Task: estimate the r²SCAN+rVV10 result for NaLiSnTe2 in P4/nmm.
Answer: formation enthalpy -0.78 eV per atom

Task: estimate the r²SCAN+U, with Eu²⁺ and U = 5 eV result for EuClF (europium(II) chloride fluoride) in P-62m, hexagonal.
Answer: lowest empty 4f level in r2SCAN+U 13.3 eV and highest filled 4f level in r2SCAN+U 2.9 eV

Task: estimate the r2SCAN result for LiUOsO6 in R3.
Answer: density 7.90 g/cm^3 and E_coh per atom 5.81 eV per atom

Q: What does r²SCAN+rVV10 give for KVMoO6 in P1?
A: The volume is 14.4 Å³/atom.